a Nb6Cr7(10-11) slab in R-3m, no. 166 (8.3 Å thick) was studied in HSE06 (remark: doubtful: it includes the strain energy of another functional's geometry), where its surface energy per unit area equals 3.01 J/m².
A V(Te)^{0} center (site 3 of 3) in ZrMoSeTe3 in P3m1, no. 156 (relative to the pure elements, supercell of 24 atoms) was studied in LDA (remark: doubtful: it includes the strain energy of another functional's geometry), where its E_f equals 1.56 eV.
Zr2Sn3S7Se3 in P1, no. 1 was studied in HSE06+D3(BJ), where its theoretical widest band gap in the vicinity of the Fermi level equals 1.414 eV and its theoretical ε(lowest unoccupied) − ε(highest occupied) equals 1.414 eV.
Within mBEEF, an Ag3Cu2(101) slab in P4/mmm, no. 123 (11.1 Å thick) is found to have a density of electronic states g(E) within roughly 0.2 eV on either side of the Fermi level of 0.282 states/eV per atom.
The (001) surface of NaErCl4 in P2/c (6.8 Å film) was studied in PBEsol, where its surface energy per unit area equals 0.29 J/m².
Within WC, Mo substituting for Ti in L12 TiAl3 in Pm-3m (1 in 8) is found to have a density of electronic states g(E) within roughly 0.4 eV on either side of the Fermi level of 0.596 states/eV per atom.
Within PET-MAD-S 1.6 (machine-learned potential), a CsCl-type thorium monoantimonide(110) slab (16.2 Å thick) is found to have a surface energy per unit area of 0.76 J/m².
A V(Co)^{0} center (site 3 of 4) in Ta2NbMoCo8 in P3m1, no. 156 (36-atom supercell) was studied in r2SCAN, where its mean outward relaxation of the nearest neighbours around the defect equals -0.065 Å and its maximum host-atom displacement equals 0.068 Å.